First-principles data

According to MACE-MPA-0 (machine-learned potential), the bismuth antimonide Bi7Sb (R3m) has a highest zone-centre vibration of the computed cell of 121.2 cm⁻¹ and an energy of mixing from Bi and Sb in the R-3m structure of -0.390 meV/atom.

According to r2SCAN meta-GGA, Cu2MgSiSeSTe2 (Cm) has a highest zone-centre vibration of the computed cell of 430.4 cm⁻¹ and an energy of mixing from Cu2MgSiSe2Te2 and Cu2MgSiS2Te2 in the Fmm2 structure of -0.835 meV/atom.

At the r²SCAN+D3(BJ)-ATM level, KNaNb2O6 (R3m) shows a highest zone-centre vibration of the computed cell of 931.0 cm⁻¹.

At the r2SCAN meta-GGA level, the silver manganese indium telluride AgMnInTe3 (P1) (biaxial ε∥ = +3%, (100) plane) shows a highest zone-centre vibration of the computed cell of 187.3 cm⁻¹, a largest spin moment on one atom of 4.494 μB, an energy relative to the unstrained cell of 8.957 meV/atom and a mean in-plane stress, positive in tension of 1.436 GPa.

According to HSE06 hybrid DFT, ordered Hf0.25Zr0.25Ti0.5NiGe (Pm) has a highest zone-centre vibration of the computed cell of 297.9 cm⁻¹ and an energy of mixing from HfTiNi2Ge2 and ZrTiNi2Ge2 in the R3m structure of 0.070 meV/atom.

According to GFN1-xTB (tight binding), CGe2Si6Sn (Cm) has a highest zone-centre vibration of the computed cell of 539.8 cm⁻¹.

According to r2SCAN meta-GGA, Br4Cs2HfI2 (I4/mmm) has a highest zone-centre vibration of the computed cell of 193.5 cm⁻¹.

According to HSE06 hybrid DFT, RbKCd2Cl4Br2 (I4/mmm) has a highest zone-centre vibration of the computed cell of 266.3 cm⁻¹.